{"compound": "bare monoclinic-phase ZrO2 (-111) substrate", "system": "Si atom (bonded to O and 3 C) of intact adsorbed SiMe3(OMe), adsorbate coverage of 0.75 per nm²", "method": "r2SCAN+rVV10", "remark": "at best metastable, as a reacted form is lower", "bond length Si-O [Å]": 1.70, "shortest bond length Si-C [Å]": 1.85, "longest bond length Si-C [Å]": 1.86, "height above the adsorbate-free surface's top heavy atom [Å]": 2.5}